DFT results

According to ωB97M-V/SMD//B3LYP-D4 with no outer waters, the aqueous [Ru(C₂O₄)(OH)(H₂O)₃]⁻ ion (octahedral, singlet, ligand bound by 2 carboxyl O; ligand, in any protonation state: oxalate) has a Wiberg bond order from Ru to the ligand's carboxyl O of 0.35, a Wiberg bond order from Ru to hydroxide of 0.44, a lowest Wiberg bond order from Ru to water of 0.22 and a highest Wiberg bond order from Ru to water of 0.25.